Simulation summary

| crystal | space group | system | method | remark | result |
|---|---|---|---|---|---|
| NiAl (nickel monoaluminide) | #221 | scandium diffusing by the vacancy mechanism, substituting for Al, as a complex with a vacant Al site | r2SCAN | not checked against measurements; in the lowest pair an atom of Ni has filled the Al vacancy and left its own site empty | solute-vacancy binding energy (positive if they attract) 0.36 eV |
| amorphous In-Ga-Zn oxide (In:Ga:Zn = 1:3:6) | - | O atom (bonded to 2 Ga and 2 Zn; 3.66 Å from the defect) at an O vacancy (charge 0; the missing O was bonded to 1 Ga and 3 Zn; nearest metals Zn at 1.5 Å, Ga at 2.2 Å, Zn at 2.4 Å, Zn at 2.6 Å and Ga at 3.1 Å) | HSE06 on r2SCAN geometries | such values missed their lab check; a learned potential made the glass; it may ionize in a larger cell | quadrupole coupling C_Q of ¹⁷O 3.75 MHz |
| OsSi (osmium monosilicide) | #221 | free-standing 0.73 nm thick (100) film, 5-atomic-layer slab with two Si-terminated surfaces | PBEsol on rescaled r2SCAN geometries | this method missed its lab check on elements' work functions | work function 5.07 eV |
| amorphous In-Ga oxide (In:Ga = 1:1) | - | O atom (bonded to 1 In and 2 Ga; 3.00 Å from the defect) at interstitial H (charge -1; as H on metal; nearest metals Ga at 1.7 Å, In at 1.9 Å, Ga at 2.9 Å, Ga at 3.0 Å and In at 3.5 Å) | LAK on r2SCAN geometries | such values missed their lab check; a learned potential made the glass; usually not the lowest form at this charge | quadrupole coupling C_Q of ¹⁷O 4.85 MHz |
| third transition state in the aqueous cleavage of the Si-Ge bond of SiH2-Ge on an edge of a ten-atom cage cut from silicon and capped with H, as on a (100) face, with Si elsewhere (a cluster model of SiGe) by F⁻ | - | 3 further explicit waters, etchant at 1 mol/L, associative path; at this point: Si-O forms and H transfer | ωB97M-V/SMD//B3LYP-D4 | - | intrinsic atomic orbital charge on the central Si 0.94 e; intrinsic atomic orbital charge on the leaving Ge -0.27 e; Si-O Wiberg bond order (forming bond) 0.39 |
| Pt(111) clean surface | - | reaction Pt(MeCp)Me3 → C9H15Pt* + H* (dissociative adsorption), 1.07 nm² surface cell | RPBE//r2SCAN+rVV10 | not checked against measurements; its electronic state is in doubt | reaction energy (from the separated reactants to the product) 0.55 eV; reaction energy (from the separated reactants to the product, at the best site found) 0.50 eV |
| Mg/W co-substituted Pca2₁ Hf0.5Zr0.5O2 (Mg on 6.25% of cation sites, W on 6.25% of cation sites) | - | zero external stress, one Hf14Zr14Mg2W2O64 SQS supercell, one domain, index 1 for the long axis and 3 for the polar axis, pointing along P relative to fluorite | PBEsol | not checked against measurements | piezoelectric constant d33 -2.3 pm/V; piezoelectric constant d31 -4.7 pm/V; piezoelectric constant d32 -1.9 pm/V; piezoelectric constant d15 -4.1 pm/V; piezoelectric constant d24 8.9 pm/V; piezoelectric constant d33,f of a clamped film (along c) -4.21 pm/V |
| Al8SbAs7 | #216 | Se_As center, ordered alloy, 24g site, 4 Al neighbours at a mean 2.47 Å | HSE06 | this method missed its lab check | highest stable charge 1 e; lowest stable charge 0.00 e |
| the gas-phase abstraction Rh(Me-amd)(CO)2 + Cl → Rh(CH3NC(CH3)NCH2)(CO)2 + HCl | - | Me-amd: N,N'-dimethylacetamidinate | ωB97X-D3(BJ) | - | reaction entropy at 298 K and 1 bar 15.2 J/(mol K); zero-point contribution to the reaction enthalpy -14.7 kJ/mol |
| amorphous InGaZnO4 generated with a cooling rate of 3 K/ps | - | O atom (bonded to 1 In and 3 Zn; 3.67 Å from the defect) at an O vacancy (charge +2; the missing O was bonded to 2 Ga and 2 Zn; nearest metals Ga at 2.1 Å, Zn at 2.2 Å, Zn at 2.3 Å, Ga at 2.4 Å and In at 3.4 Å) | r2SCAN | not checked against measurements; a learned potential made the glass; without the cell's charged background, about 0.2 eV higher per unit of positive charge; with the core hole its sign may differ | initial-state O 1s binding-energy shift (relative to its element's mean in the defect-free film) -0.23 eV; initial-state O 1s binding-energy shift (relative to the same atom without the defect) 0.23 eV |
| gas-phase reaction CoCp2 + SiF(OSiH3)3 → CoCpF + Si(OSiH3)3(cyclo[CHCHCHCHCH]) | - | second reactant: a molecular model of a fluoride; surface modeled: silica | transition-state theory with Eckart tunneling on PW6B95-D3(BJ)//ωB97X-D3(BJ) | not checked against measurements; needs a change of spin, so may be far slower; another path, which needs no crossing of spins, may set the rate | log10 of the rate constant in cm³ molecule⁻¹ s⁻¹ (100 °C, quartet path, high-pressure limit) -36.4; log10 of the rate constant in cm³ molecule⁻¹ s⁻¹ (200 °C, quartet path, high-pressure limit) -32.1; log10 of the rate constant in cm³ molecule⁻¹ s⁻¹ (300 °C, quartet path, high-pressure limit) -29.2; log10 of the rate constant in cm³ molecule⁻¹ s⁻¹ (400 °C, quartet path, high-pressure limit) -27.1 |
| monoclinic hafnia | #14 | Sc_Hf–V_O complex, charge -1, on the O site with 4 Hf at 2.14 to 2.25 Å, atom: O with 2 Hf at 2.02 to 2.10 Å and 1 Sc at 2.06 Å, 2.1 Å from the defect | r2SCAN ΔSCF | such values missed their lab check | core-level O 1s binding-energy shift (relative to the same site in the perfect crystal) -0.58 eV; core-level O 1s binding-energy shift (relative to the mean over O's sites in the perfect crystal) -0.83 eV; initial-state part of the O 1s shift (relative to the same site in the perfect crystal) -0.50 eV; final-state (screening) part of the O 1s shift (relative to the same site in the perfect crystal) -0.08 eV |
| N diffusion along the coincidence interface of Ru(0001) with N-terminated TiN(111) | - | 16:13 heterointerface supercell, azimuthal angle 13.9°, misfit strain of 0.3% and 0.3% accommodated in TiN | r2SCAN | this method missed its lab check; an idealized interface; some host atoms leave their sites in the lowest form | activation energy including any defect formation (along [2-1-10]) 1.63 eV; activation energy including any defect formation (along [01-10]) 1.63 eV; activation energy in the easiest direction minus the bulk's 0.62 eV; activation energy in the easiest direction minus the bulk's, plus the segregation energy -0.18 eV |
| amorphous Ga-Zn oxide (Ga:Zn = 1:1) | - | O atom (neighbours Ga at 1.82 Å (which has 4 O), Zn at 2.01 Å (3 O), Zn at 2.07 Å (4 O), Ga at 2.10 Å (5 O); 2.61 Å from the defect) at an O vacancy with one H 2.2 Å away (charge -1; as H on metal; the missing O was bonded to 1 Ga and 3 Zn; the metals nearest to the vacant site are Zn at 1.5 Å, Zn at 1.9 Å, Zn at 2.1 Å, Ga at 2.3 Å and Ga at 3.4 Å) | HSE06 on r2SCAN geometries | such values missed their lab check; a learned potential made the glass; the structure isn't a minimum in HSE06; metals trap two of the electrons | quadrupole coupling C_Q of ¹⁷O -3.92 MHz; field-gradient asymmetry η 0.06 |
| diamond cubic silicon | #227 | Te_Si–H_i complex, ground-state configuration in each charge state | DD-r2SCAN | - | lowest principal value of the elastic dipole (positive if it expands the crystal) (charge +1, Fermi level at the valence band top) 8.9 eV; middle principal value of the elastic dipole (positive if it expands the crystal) (charge +1, Fermi level at the valence band top) 8.9 eV; highest principal value of the elastic dipole (positive if it expands the crystal) (charge +1, Fermi level at the valence band top) 12.2 eV |
| Rh atom inserted into amorphous AlN | - | charge state 0, averaged over cells | r2SCAN | a learned potential made the glass | Bader charge of Rh (at the start of migration) -0.68 e; net spin moment (at the start of migration) 1 μB; distance from Rh to its nearest atom (at the start of migration) 2.06 Å; strain energy of the glass (at the start of migration) 2.02 eV |